Computed values

WCo3 [No. 187] was studied in DFT-r2SCAN, where its net spin moment equals 0.00 Bohr magnetons per atom.
Within AFQMC on the volume (with the RPA's size correction), SrZn2P2 [No. 164] is found to have a B_AFQMC of 73.6 GPa, an AFQMC atomic volume of 20.41 Å3/atom and a relative AFQMC correction to the equilibrium volume of -0.3 %.
Zn2Sn2AsP3 [No. 5] was studied in DFT-r2SCAN, where its enthalpy of formation equals -0.27 eV atom⁻¹.
Within DFT-r2SCAN, TiPo [No. 194] is found to have a maximum on-site magnetic moment of 1.55 μB, a magnetization of 0.00 T and an absolute value of the spin polarization at EF of 0.00 %.
Cu3MoSe4 [No. 215] was studied in DFT-r2SCAN, where its mean Li half-cell voltage on discharge to 0.05 V equals 1.49 V, its capacity for lithium uptake on discharge to 0.05 V equals 423 mAh/g and its ΔV/V (Li half-cell, discharged to 0.05 V) equals 62 %.
Within DFT-r2SCAN, NbVGaC [No. 164] is found to have a modulus of rigidity of 107 GPa and a Young's modulus of 269 GPa.
CoNi3 [P63/mmc] was studied in PBEsol+DMFT at 600 K with a fixed double counting, paramagnetic, where its charge gap of the paramagnetic DMFT solution equals 0.0 eV, its mass enhancement m*/m from DFT+DMFT equals 2.37, its DMFT-calculated electronic heat capacity coefficient per f.u. equals 88.2 mJ/(mol K²), its largest equal-time local moment along one axis in DMFT equals 1.74 μB and its largest long-lived local moment of the paramagnet along a single axis from dynamical mean-field theory equals 1.24 μB.
Zr6Pd7Al16 [No. 225] (u: 2.0, j: 0.7, double counting: fixed, bands: pbesol, kelvin: 600) was studied in PBEsol+DMFT at 600 K with U = 2 eV, J = 0.7 eV and a fixed double counting, where its proportion of states on the magnetic ions at the poorer edge of the DMFT band gap, defined as 0 if the gap is absent or set by a broad band equals 0.00 %.